Si-I, B–Si defect pair (B_Si–Si_i), net spin moment: 0 μB for charge +1, 1 μB for charge 0 by HSE06 (remark: one charge is never the lowest (negative U); the carrier changes its orbital on the way; from an extrapolated curve; such barriers missed their lab check, and real ones can be far lower) -> classical activation energy for electron capture at charge +1, from the CC diagram 0.15 eV, Marcus barrier height for electron trapping at the defect with charge +1 0.10 eV, Marcus activation energy for hole capture by the defect in charge state 0 0.03 eV
β-Si3N4, Al–vacancy defect pair (Al_Si–V_N), N site with 3 Si ligands, mean bond length 1.74 Å, net spin moment 1 μB when the charge is -1 and 0 μB when it is -2 by HSE06 (remark: the pair isn't bound at some charges; such barriers missed their lab check, and real ones can be far lower) -> classical activation energy for electron capture at charge -1, from the CC diagram 0.27 eV, Marcus barrier height for electron trapping at the defect with charge -1 0.28 eV
wurtzite GaN (space group P63mc), S–Sn defect pair (S_N–Sn_Ga), μ_tot(q = +2) = 0 μB, μ_tot(q = +1) = 1 μB, q = +2 in a metastable atomic configuration by DD-r²SCAN (remark: the pair isn't bound at some charges; from an extrapolated curve; such barriers missed their lab check, and real ones can be far lower) -> classical activation energy for electron capture at charge +2, from the CC diagram 0.03 eV, Marcus barrier height for electron trapping at the defect with charge +2 0.04 eV, Marcus activation energy for hole capture by the defect in charge state +1 1.56 eV
zincblende GaAs, interstitial W atom (W_i), net spin moment: 3 μB for charge +3, 2 μB for charge +2 by r2SCAN (remark: one charge would lose its carrier to a band; from an extrapolated curve; such barriers missed their lab check, and real ones can be far lower) -> classical activation energy for electron capture at charge +3, from the CC diagram 1.22 eV
4H-SiC, Mg–P defect pair (Mg_Si–P_C), on the quasi-cubic site of C and the quasi-cubic site of Si, net spin 2 μB at charge +1 and 1 μB at charge 0 by r2SCAN (remark: the spin is unsure; such barriers missed their lab check, and real ones can be far lower) -> hole capture barrier Eb (classical, CCD, initial charge state q = 0) 0.01 eV, Marcus activation energy for hole capture by the defect in charge state 0 0.01 eV
m-HfO2, Ti–vacancy defect pair (Ti_Hf–V_O), O site with 3 Hf ligands, mean bond length 2.08 Å, net spin moment 0 μB when the charge is +2 and 1 μB when it is +1 by DD-r²SCAN (remark: from an extrapolated curve; such barriers missed their lab check, and real ones can be far lower) -> classical activation energy for electron capture at charge +2, from the CC diagram 1.11 eV
monoclinic ZrO2 (space group P21/c), interstitial N atom (N_i), net spin moment: 0 μB for charge -1, 1 μB for charge -2 by HSE06 (remark: a lower electronic state was found; one charge is never the lowest (negative U); one vibration describes it poorly; from an extrapolated curve; such barriers missed their lab check, and real ones can be far lower) -> classical activation energy for electron capture at charge -1, from the CC diagram 0.87 eV, Marcus barrier height for electron trapping at the defect with charge -1 0.46 eV
ordered Hf0.5Zr0.5O2 (space group Pc), Al–H defect pair (Al_Zr–H_i), net spin moment: 1 μB for charge +1, 0 μB for charge 0 by HSE06 (remark: the same atoms are lower as another defect; the host also self-traps holes; from an extrapolated curve; such barriers missed their lab check, and real ones can be far lower) -> hole capture barrier Eb (classical, CCD, initial charge state q = 0) 0.15 eV, Marcus activation energy for hole capture by the defect in charge state 0 0.18 eV
alpha-Al2O3 (space group R-3c), C–H defect pair (C_O–H_i), net spin moment: 1 μB for charge 0, 0 μB for charge -1 by HISS (remark: from an extrapolated curve; such barriers missed their lab check, and real ones can be far lower) -> hole capture barrier Eb (classical, CCD, initial charge state q = -1) 2.39 eV
β-Ga2O3, N–vacancy defect pair (N_O–V_Ga), with the Ga site 4-coordinated by O (⟨d⟩ = 1.84 Å) and the O site 3-coordinated by Ga (⟨d⟩ = 1.87 Å), net spin moment 0 μ_B at q = +2, 1 μ_B at q = +1 by HISS (remark: one charge is never the lowest (negative U); the same atoms are lower as another defect; it has rearranged away from the named sites; the host also self-traps holes; such barriers missed their lab check, and real ones can be far lower) -> hole capture barrier Eb (classical, CCD, initial charge state q = +1) 0.31 eV, Marcus activation energy for hole capture by the defect in charge state +1 0.28 eV
alpha-quartz SiO2 (space group P3221), Al on Si's site next to As on Si's site, net spin 1 μB at charge +1 and 0 μB at charge 0 by HSE06 (remark: from an extrapolated curve; such barriers missed their lab check, and real ones can be far lower) -> hole capture barrier Eb (classical, CCD, initial charge state q = 0) 0.05 eV, Marcus activation energy for hole capture by the defect in charge state 0 0.09 eV
wurtzite AlN, Al-site Au (Au_Al), net spin moment: 1 μB for charge -1, 0 μB for charge -2 by HSE06 (remark: the carrier changes its orbital on the way; from an extrapolated curve; such barriers missed their lab check, and real ones can be far lower) -> hole capture barrier Eb (classical, CCD, initial charge state q = -2) 1.37 eV
tetragonal SrTiO3 (space group I4/mcm), Tc on Ti's site, net spin 0 μB at charge +3 and 1 μB at charge +2 by DD-r²SCAN (remark: the carrier changes its orbital on the way; depends on the cell's size; may include a distortion of the host itself; from an extrapolated curve; such barriers missed their lab check, and real ones can be far lower) -> classical activation energy for electron capture at charge +3, from the CC diagram 0.75 eV